First-principles data

Task: estimate the HSE06 result for Zn2Cd2SSeTe2 in P-4.
Answer: cell parameter a 6.045 Å, c-axis length 12.20 Å, crystal density 5.378 g cm⁻³, average distance from each atom to its closest neighbor 2.535 Å and average nearest-neighbor distance around Cd (CN = 4) 2.706 Å